Computed values

At the PBE level, cubic AlN in Fm$\bar{3}$m shows a length of lattice vector a of 4.069 Å, a ρ of 4.041 g/cc, a mean NN distance of 2.035 Å and a mean separation ⟨d⟩ between aluminum and its 6 closest neighbors of 2.035 Å. Measurements on AlN (Fm-3m) find a = 4.04 Å (rocksalt). Measurements on AlN (hexagonal, P63mc) find a density of 3.26 g/cm³ (theoretical). At the PBEsol level, a tellurium dopant on a sulfur site ($\mathrm{Te_{S}}$) in tetragonal ordered Ta$_{2}$Se$_{0.5}$S$_{0.5}$ in P4mm (sublattice concentration 1/4) shows a length of lattice vector a of 3.341 Å, a lattice constant c of 10.02 Å, an average distance from the dopant site to its 5 nearest neighbors of 2.901 Å and a relative change in volume per atom of 7.187 %. At the r²SCAN level, a gallium dopant on a tin site ($\mathrm{Ga_{Sn}}$) (next to 3 Ge and 1 Si) in trigonal SnGeSi in P3m1 (dopant: Ga, 25%) shows a length of lattice vector a of 4.099 Å, a lattice constant c of 10.22 Å, an average distance from the dopant site to its 4 nearest neighbors of 2.482 Å and a relative change in volume per atom of -3.723 %. At the PBE level, tetragonal Hf$_{2}$CaSrO$_{6}$ in I$\bar{4}$2m shows a length of lattice vector a of 5.710 Å, a lattice constant c of 8.281 Å, a ρ of 7.141 g/cc, a mean NN distance of 2.174 Å and a mean separation ⟨d⟩ between hafnium and its 6 closest neighbors of 2.081 Å.